Computed values

Crystal & Space group & Case & Functional & Remark & ²⁹Si Fermi contact term [MHz] & Axial spin-dipolar term b of the ²⁹Si A-tensor (A∥ = a$_{iso}$ + 2b) [MHz] \\
\hline
diamond cubic Si & Fd-3m & S on Si's site next to interstitial Cl, charge 0, spin 1/2, about Cs symmetry, nucleus: Si with 4 Si at 2.35 to 2.36 Å, 5.61 Å from the atom with the most spin, mean of 2 alike & HSE06 & the isotropic part lacks core polarization & -35.9 & -1.90 \\